crystal, theory, remark, result
rhombohedral Ga₂O₃(101̄1) on top of scheelite-type ZrGeO₄(001), r2SCAN+rVV10, -, work of separation 1.48 J m-2; shortest distance across the interface 1.84 angstrom; interface dipole potential 0.603 eV
film of trigonal Co₂AlSi₂(0001) on cubic Na₂S(111), r2SCAN+rVV10 with HSE06 band edges, this method failed a lab check: a barrier's change between two metals on one substrate, barrier height Φ_Bn 2.61 eV; barrier height Φ_Bp 0.975 eV